Simulation summary

Q: What does derived from AMSET without the carriers' screening of phonons (r2SCAN's bands fitted to HSE06's, with spin-orbit coupling), and from the phonons' Boltzmann equation (r2SCAN) give for perovskite LaWN3?
A: The peak figure of merit with electrons at 900 K for the lattice scaled from 300 K is 0.453.

Q: What does r2SCAN meta-GGA give for KAlTe2 (space group I4/mcm)?
A: The electron-phonon coupling λ with 0.05 holes per atom in r2SCAN is 0.339, the logarithmic mean energy of the phonons that couple with 0.05 holes per atom in r2SCAN is 10.2 meV, the superconducting temperature by anisotropic theory with 0.05 holes per atom in r2SCAN is 0.1 K and the superconducting temperature with 0.05 holes per atom in r2SCAN is 0.1 K.

Task: estimate the derived from AMSET without the carriers' screening of phonons (r2SCAN's bands fitted to HSE06's, with spin-orbit coupling), and from the phonons' Boltzmann equation (r2SCAN+rVV10) result for orthorhombic SrBiO2I (space group Cmcm, #63).
Answer: peak figure of merit with electrons at 900 K for the lattice scaled from 300 K 0.264

Task: estimate the G₀W₀@r2SCAN result for monoclinic NaInGeSe4 (space group P2_1/c, #14).
Answer: calculated excess of the least direct gap over the band gap by G0W0, before the exciton 0.00 eV

Q: What does rev-vdW-DF2 give for rhombohedral Sr2PtGa (space group R3m, #160)?
A: The density is 5.54 g/cm³, the energy above competing phases is 38 meV/atom and the states at Fermi level is 0.88 per eV per atom.

Q: What does r2SCAN meta-GGA give for the (101) surface of Th2Cu7Al3 (space group P2/m)?
A: The surface energy is 1.65 J/m2.

Q: What does G₀W₀@r2SCAN give for hexagonal Cr3GaC2 (space group P6_3/mmc, #194)?
A: The lifetime of electrons at 2 eV by G0W0 is 5.4 fs, the inelastic mean free path of electrons at 2 eV by G0W0 is 1.05 nm, the inelastic mean free path of electrons at 5 eV by G0W0 is 0.4 nm, the lifetime of holes at 2 eV by G0W0 is 3.2 fs and the inelastic mean free path of holes at 2 eV by G0W0 is 0.9 nm.

Task: estimate the r2SCAN meta-GGA result for a trigonal Mg3BiSb(11-20) slab (space group P3m1, #156).
Answer: surface energy 0.56 J/m2

Task: estimate the r2SCAN meta-GGA result for hexagonal Y6MnTe2 (space group P-62m, #189).
Answer: formation energy -0.71 eV/atom

Q: What does r2SCAN meta-GGA give for Rh2SnAs (space group P-6m2)?
A: The volume is 17.6 Å³/atom.

Q: What does r2SCAN meta-GGA give for an orthorhombic PdCu4(001) slab (space group Cmmm, #65)?
A: The surface energy is 1.76 J/m2.

Task: estimate the r2SCAN+U result for Cs2NiO2 (space group I4/mmm).
Answer: volume 26.3 Å³/atom